Computed values

TaVIr2Ge2 (Pm) by r2SCAN meta-GGA -> me* 0.48 m0